- CrPd8 in #139, FM: PBEsol C13 172.2 GPa, C33 246.4 GPa, C44 91.46 GPa, maximum local spin moment 2.569 Bohr magnetons, isotropic Poisson ratio (VRH) 0.352, polycrystalline longitudinal sound velocity 4.946 km/s
- Rh3Al4 in #166: PBEsol+DMFT largest persistent d-electron local moment in the paramagnet 0.041 Bohr magnetons, highest instantaneous on-site magnetic moment of the d electrons 1.117 Bohr magnetons, quasiparticle mass renormalisation 1.050
- SbInO3 in #8: RPA@r²SCAN ΔEf -1.57 eV/atom
- Nb5Pd2 in I4/mmm: HSEsol volume per atom 16.6 A^3/atom
- CrSeS in #156: SCAN computed band gap Eg 0.00 eV
- Ga4Al2PSb5 in #146, -4.5% biaxial strain parallel to (10-10): PBEsol energy relative to the unstrained structure 39.35 meV per atom, mean in-plane normal stress in the tension-positive convention -4.892 GPa
- ScPdNiGa in #216: WC DOS near EF (about ±0.2 eV) 0.549 states/eV per atom, mean Fermi velocity ⟨vF⟩ 5.441 10⁵ m/s
- Ir4Ni3Ga in #139: MACE-MPA-0 (machine-learned potential) volume per atom 13.2 A^3/atom